First-principles data

EV93 run on Zr4ScSe8 [#166], neutral scandium interstitial (Sc_{i}), periodic cell with 26 atoms finished: near-Fermi-level density of states (DOS, window half-width ≈ 0.4 eV) = 0.492 states/eV per atom
DFT (PBEsol) run on Hf2TaSe6, sheet finished: near-Fermi-level density of states (DOS, window half-width ≈ 0.4 eV) = 0.344 states/eV per atom
DFT (PBEsol) run on CuAu3Mg2 [#65] (remark: doubtful) finished: near-Fermi-level density of states (DOS, window half-width ≈ 0.4 eV) = 0.267 states/eV per atom
r²SCAN+D4 run on Ag7HgAl4 [C2/m], far pair finished: near-Fermi-level density of states (DOS, window half-width ≈ 0.4 eV) = 0.239 states/eV per atom
r2SCAN meta-GGA run on antifluorite OsK2Br6, neutral bromine on the osmium site (Br_{Os}), periodic cell with 36 atoms finished: near-Fermi-level density of states (DOS, window half-width ≈ 0.4 eV) = 0.481 states/eV per atom, spin polarization ratio near the Fermi energy = -53.54 %, net spin magnetization integrated over the cell = 6.808 Bohr magnetons, largest local magnetic moment (spin contribution) = 1.694 Bohr magnetons
optB88-vdW run on Ca2Zn3GaGe4 [C222], Bi substituting for Ge (site 1 of 3), 1 in 12 finished: near-Fermi-level density of states (DOS, window half-width ≈ 0.4 eV) = 0.267 states/eV per atom
optPBE-vdW run on Ag4CaSr [#5] finished: near-Fermi-level density of states (DOS, window half-width ≈ 0.4 eV) = 0.398 states/eV per atom
vdW-DF-C09 run on Cr3Hf [#12], substitutional titanium on the hafnium site (Ti_{Hf}) (16-fold site), 1 out of 9 finished: near-Fermi-level density of states (DOS, window half-width ≈ 0.4 eV) = 0.812 states/eV per atom
mBEEF run on CrNb2Ta3C6 [#156], neutral chromium on the tantalum site (Cr_{Ta}) (site 2 of 3), periodic cell with 48 atoms finished: near-Fermi-level density of states (DOS, window half-width ≈ 0.4 eV) = 0.309 states/eV per atom, spin polarization ratio near the Fermi energy = 3.06 %, net spin magnetization integrated over the cell = 12.31 Bohr magnetons, largest local magnetic moment (spin contribution) = 2.663 Bohr magnetons
HSE06 hybrid DFT run on Al4Pd3Y2Mg [#115], substitutional platinum on the palladium site (Pt_{Pd}) (8-fold site), 1 out of 12 finished: near-Fermi-level density of states (DOS, window half-width ≈ 0.4 eV) = 0.473 states/eV per atom
HSE12s run on gamma-Ti3O5 [#15], substitutional bismuth on the titanium site (Bi_{Ti}) (site 1 of 2), 1 out of 12 (remark: doubtful: the run may have ended in a false, metastable or unconverged electronic or spin state) finished: near-Fermi-level density of states (DOS, window half-width ≈ 0.4 eV) = 0.222 states/eV per atom
HSE06 hybrid DFT run on NbCr2W2 [Cm] finished: near-Fermi-level density of states (DOS, window half-width ≈ 0.4 eV) = 0.400 states/eV per atom
r²SCAN+rVV10 run on CuAu-type IrNb, substitutional nickel on the niobium site (Ni_{Nb}), 1 out of 16 finished: near-Fermi-level density of states (DOS, window half-width ≈ 0.4 eV) = 0.715 states/eV per atom
vdW-DF2 run on Sn2Zn2CaSr [#156], substitutional barium on the strontium site (Ba_{Sr}), 1 out of 4 finished: near-Fermi-level density of states (DOS, window half-width ≈ 0.4 eV) = 0.199 states/eV per atom
DFT (PBEsol) run on Al8MoTaTi2 [#25], substitutional zinc on the aluminum site (Zn_{Al}) (site 3 of 8), 1 out of 16 finished: near-Fermi-level density of states (DOS, window half-width ≈ 0.4 eV) = 0.522 states/eV per atom
r2SCAN meta-GGA run on AuGa2Se4 [P-42m] finished: near-Fermi-level density of states (DOS, window half-width ≈ 0.4 eV) = 0.442 states/eV per atom
BEEF-vdW run on Sc4TeSe [P21/m] finished: near-Fermi-level density of states (DOS, window half-width ≈ 0.4 eV) = 1.004 states/eV per atom
HSE06 hybrid DFT run on CaC2-type YC2, substitutional molybdenum on the yttrium site (Mo_{Y}), 1 out of 16 finished: near-Fermi-level density of states (DOS, window half-width ≈ 0.4 eV) = 0.208 states/eV per atom
HSE06 hybrid DFT run on Hf4Zr3C7 [R-3m], neutral Zr vacancy (site 1 of 2), 42-atom cell finished: near-Fermi-level density of states (DOS, window half-width ≈ 0.4 eV) = 0.220 states/eV per atom
DFT-LDA run on Sc6ZnBi2 [P-62m], neutral Zn-on-Bi antisite, 27-atom cell finished: near-Fermi-level density of states (DOS, window half-width ≈ 0.4 eV) = 1.459 states/eV per atom
r²SCAN+SOC run on BiHf9Si5 [#12], distant dopant pair finished: near-Fermi-level density of states (DOS, window half-width ≈ 0.4 eV) = 0.566 states/eV per atom
optB86b-vdW run on Sn2AlHf5 [#15] finished: near-Fermi-level density of states (DOS, window half-width ≈ 0.4 eV) = 0.846 states/eV per atom
DFT (PBEsol) run on Al5Pt4Rh [#83], neutral nitrogen at an interstitial site (N_{i}), periodic cell with 30 atoms finished: near-Fermi-level density of states (DOS, window half-width ≈ 0.4 eV) = 0.290 states/eV per atom
DFT (PBEsol) run on GaIn3Mg4Ba2 [#115] (remark: doubtful: it relaxed to a cell whose proportions differ from the given one's by over 8%) finished: near-Fermi-level density of states (DOS, window half-width ≈ 0.4 eV) = 0.640 states/eV per atom